{"formula": "L12 PdCu3", "sg": "Pm-3m", "case": "-3% uniaxial strain along [111], other dimensions held", "xc": "hybrid DFT (HSE06)", "calculated bandgap energy [eV]": 0.00, "expt.": "unstrained PdCu3 (Fm-3m): band gap 0 eV (a metal, no gap)"}
{"formula": "Mn4WIn3", "sg": "P4/mmm", "xc": "MACE-MPA-0 (machine-learned potential)", "single-crystal elastic constant C44 [GPa]": 61.10, "ν (Hill average)": 0.296, "polycrystalline longitudinal sound velocity [km/s]": 3.912, "polycrystalline shear wave velocity [km/s]": 2.105, "elastic-constant Debye temperature TD [K]": 274.3}
{"formula": "Y3Pt2Ni3", "sg": "P-62m", "case": "in the Y3Pt2Au3 lattice", "xc": "DFT (LDA)", "near-Fermi-level density of states (DOS, window half-width ≈ 0.2 eV) [states/eV per atom]": 0.781}
{"formula": "Fe2PtAlC", "sg": "P4/mmm", "xc": "hybrid DFT (HSE06)", "calculated bandgap energy [eV]": 0.00}
{"formula": "CaLaAgSe3", "sg": "P21/m", "xc": "DFT (r2SCAN)", "remark": "doubtful", "harmonic mean of the directional hole effective masses [m0]": 0.909}
{"formula": "ordered Hf0.75Ti0.25Se2", "sg": "R-3m", "xc": "rev-vdW-DF2", "volume per atom [Å3/atom]": 24.8}
{"formula": "Pt3PdIn2", "sg": "P4/mmm", "xc": "mBEEF", "volume per atom [Å3/atom]": 16.3}
{"formula": "Rb2CuCrCl6", "sg": "P-3m1", "case": "spin spiral with a rotation angle of 120°", "xc": "DFT-PBEsol", "highest spin magnetic moment among all atomic sites [Bohr magnetons]": 2.607, "total energy with respect to the solution started from parallel spins [meV per Cr atom]": -1.219}